Calculated properties

At the PBEsol level, Sn incorporated on the In sublattice (site 2 of 2) in GaIn2Sb3 (space group P3m1) (1/8 substitution) (remark: doubtful) shows an average DOS within approximately ±0.4 eV of the Fermi level of 0.138 states/eV per atom.